First-principles data

MnSb<sub>2</sub> (Pnnm) by HSE06 (remark: doubtful: it relaxed to a cell whose proportions differ from the given one's by over 8%) => calculated energy gap 0.00 eV